First-principles data

PBEsol gives the (112̄0) surface plane of Ga₄InAs₂Sb₃ (space group R3m, #160) (film 8.5 angstroms in thickness) a VBM depth below vacuum of 4.71 eV.
PBEsol gives a neutral V_In center (site 2 of 2) in In₃PdPt₁₂ (space group P4/mmm, #123) (32-atom host supercell) an electronic density of states near the Fermi level (within about 0.4 eV) of 0.887 states/eV per atom.
r2SCAN predicts that a neutral Cs vacancy in Cs2LiTlCl6 (space group Fm-3m) (30-atom cell, from the pure elements) has an E_f of 6.30 eV.
HSE06 predicts that the (101̄0) surface plane of Ga₃Ni₂RhZr₃ (space group P6̄2m, #189) (film 6.0 angstroms in thickness) has an electronic density of states near the Fermi level (within about 0.2 eV) of 0.762 states/eV per atom.
TM gives HfTaVC2 (space group R3m) an electronic density of states near the Fermi level (within about 0.4 eV) of 0.450 states/eV per atom.
rev-vdW-DF2 gives a sheet of CdI2-type hafnium(IV) sulfide (layer count 1) an electron effective mass m* of 0.42 m₀.
r2SCAN gives a (110) film of GaZnPdRh (thickness ≈ 8 Å, Al substituted for the outermost Ga) (remark: doubtful) an electronic density of states near the Fermi level (within about 0.2 eV) of 0.358 states/eV per atom.
r2SCAN predicts that a W_Ta center in GaCuTa₄ (space group P4/mcc, #124) (1 out of 16) has a unit-cell edge length a of 6.241 Å, a length of lattice vector c of 5.005 Å, a ⟨d⟩ from the doped site to its 5 NNs of 2.656 Å and a change in average atomic volume of -0.634 %.
LDA gives a Zn_Si center in BC8 elemental silicon (1 out of 64) (remark: doubtful: it includes the strain energy of another functional's geometry) a substitution energy E_sub of 0.74 eV.
HSE06 gives a La_Y center in ScY₃Ca₄Te₈ (space group R3̄m, #166) (1 out of 6) an electronic density of states near the Fermi level (within about 0.4 eV) of 0.403 states/eV per atom.
r2SCAN gives Sn₂Rh₆Ti₃Ge (space group Immm, #71) a formation energy per atom of -0.80 eV per atom.
TM gives the (100) surface of Zr3N2 (space group Immm) (9.8 Å film) an electronic density of states near the Fermi level (within about 0.2 eV) of 0.674 states/eV per atom.